DFT results

AlBP2 (space group C2/m, No. 12); DFT-r2SCAN; mean atomic volume 15.7 A^3/atom
BaSrMnSnO6 (space group P3m1, No. 156); AM05+U; reciprocal of the direction-averaged inverse hole effective mass 2.053 m_e; maximum site-projected spin moment 3.139 μ_B